Simulation summary

CsBr [Pm-3m], on the lattice of TlBr / DFT (PBEsol) / hole eff. mass (directional harmonic avg.) 0.701 m_e / GH 23.05 GPa / isotropic Young's modulus in the Voigt–Reuss–Hill (VRH) scheme 60.05 GPa / C11 68.13 GPa / C12 42.02 GPa [measured: unstrained CsBr (CsCl structure, Pm-3m): Young's modulus 22.39 GPa (polycrystal, 298 K, Voigt-Reuss-Hill average of single-crystal constants, from single-crystal elastic constants); unstrained CsBr (cubic, Pm-3m): shear modulus 8.8 GPa (293 K, polycrystal average from single-crystal data)]
AlGa₂In₂N₅ [C222₁, orthorhombic] / TASK / conduction-band effective mass 0.17 m_e